Within r²SCAN+U, MgMn₄O₄F₆ (P1) is found to have a Curie temp. of 69 K, a TMF of 170 K and a Weiss temperature of -73 K. CaNi₂In₅ (Immm) was studied in DFT (r2SCAN), where its interband ε2 at 3 eV equals 16 and its interband ε2 at 5 eV equals 6.4. Within DFT (r2SCAN), Sc₃AlC₃ (Pmma) is found to have an average interband ε₂ between 800 and 2500 nm of 22. Within DFT (r2SCAN), ScHf₂Sn₂ (P4/mbm) is found to have a volume per atom of 23 Å³ per atom. NaPbVF6 (P-31c) was studied in r²SCAN+U shifted to the HSE06 gap, where its photon energy hν at the 1 per micron onset of direct absorption equals 5.29 eV, its theoretical absorption threshold measured from the band-gap energy equals 1.74 eV, its photon energy hν at the 10 per micron onset of direct absorption equals 7.32 eV, its direct contribution to the absorption coefficient at 589 nm equals 0.00 per μm and its ideal solar cell efficiency for a 0.5 μm thick absorber with direct absorption only equals 0.3 %. clinopyroxene CaNiGe₂O₆ was studied in r²SCAN+U shifted to the HSE06 gap, where its long-wavelength index of refraction equals 1.83, its ε∞ equals 3.35, its n at 589 nm equals 1.86, its birefringence in the long-wavelength limit equals 0.048, its Δn(589 nm) equals 0.051 and its reciprocal dispersive power equals 43. Within DFT (r2SCAN), CePdGa₅ (P4/mmm) is found to have a volume per atom of 19 Å³ per atom. BaAu₂SnSb (I-4m2) was studied in r²SCAN+rVV10, where its electronic density of states N(EF) with SO coupling equals 0.37 per eV per atom.